Calculated properties

r2SCAN run on tetragonal Sr4InAu3N4 [I4mm] (remark: doubtful: the cell and its end members may not have kept one structure) finished: energy of mixing from SrInN and SrAuN in the P4/nmm structure = -14.72 meV/atom